First-principles data

BaAg3Zn in #194 by DFT-r2SCAN → calculated bandgap 0.00 eV
Rb3Pm2SmO6 in #12 by DFT-r2SCAN → average volume of rubidium atoms by Bader partitioning 24.1 Å^3, average volume of promethium atoms by Bader partitioning 16.7 Å^3, average volume of samarium atoms by Bader partitioning 16.1 Å^3, average volume of oxygen atoms by Bader partitioning 16.5 Å^3